Computed values

Crystal, System, Method, Remark, ⁷¹Ga quadrupole coupling C_Q (eQV_zz/h) [MHz]
amorphous InGaZnO4, "Ga atom (bonded to 4 O; 3.50 Å from the defect) at an O vacancy (charge 0; the missing O was bonded to 3 In and 1 Ga; nearest metals In at 1.5 Å, In at 2.1 Å, Ga at 2.5 Å, In at 2.8 Å and Ga at 3.5 Å)", LAK on r2SCAN geometries, such values missed their lab check; a learned potential made the glass, -8.6